Calculated properties

compound; space group; case; theory; remark; energy of substitution [eV]
NaIO2F2; Cmcm; Cd at the Na position, 1-in-4 replacement; WC; doubtful: it includes the strain energy of another functional's geometry; 2.71